{"compound": "Th7Sb4Te8", "space_group": "Pm, monoclinic", "method": "HSE", "computed electronic band gap [eV]": 0.00}
{"compound": "NiSe3I2", "space_group": "P-1", "method": "HSE", "computed electronic band gap [eV]": 1.60}
{"compound": "Pd3Fe", "space_group": "I4/mmm, tetragonal", "method": "r²SCAN", "computed electronic band gap [eV]": 0.00, "experiment": "Pd3Fe (Pm-3m): band gap = 0 eV (a metal, no gap)"}
{"compound": "GeSbI2", "space_group": "P-3m1, trigonal", "method": "HSE06 with spin-orbit coupling", "computed electronic band gap [eV]": 0.55}
{"compound": "Mn2Ca2O5", "space_group": "Pbam, orthorhombic", "method": "r²SCAN+U", "computed electronic band gap [eV]": 2.20}
{"compound": "Os2Ru2Cr", "space_group": "P63/mmc, hexagonal", "method": "r²SCAN", "computed electronic band gap [eV]": 0.00}
{"compound": "AgCsBr3", "space_group": "Pm-3m, cubic", "method": "r²SCAN", "computed electronic band gap [eV]": 0.00}
{"compound": "V2CsO5", "space_group": "Ama2, orthorhombic", "method": "r²SCAN+U", "computed electronic band gap [eV]": 1.76}
{"compound": "Re3TlSe5", "space_group": "P-1, triclinic", "method": "HSE", "computed electronic band gap [eV]": 0.78}
{"compound": "Mn2SiO6", "space_group": "P42/mnm", "method": "HSE", "computed electronic band gap [eV]": 2.13}
{"compound": "Cu2CsAs", "space_group": "Fd-3m, cubic", "method": "r²SCAN+rVV10", "computed electronic band gap [eV]": 1.50}
{"compound": "ZnNa2H4", "space_group": "I-4, tetragonal", "method": "HSE", "computed electronic band gap [eV]": 4.91}